BEEF-vdW run on Mn5Fe6Si (manganese iron silicide) [Immm] finished: D(E) averaged from about 0.4 eV below to about 0.4 eV above E_F = 1.480 states/eV per atom, spin polarization near the Fermi level = 46.03 %, highest spin magnetic moment among all atomic sites = 2.074 μ_B